First-principles data

Cs single atom + V_Se(top) in free-standing 1T-HfSe2 monolayer (where it lands from below) was studied in r2SCAN+rVV10, where its Bader effective charge of Cs, positive for electron loss equals 0.89 e, its Hirshfeld spin moment of Cs equals 0.00 μB, its M_tot equals 1 μB and its distance of closest approach between Cs and Se atoms equals 3.49 angstrom.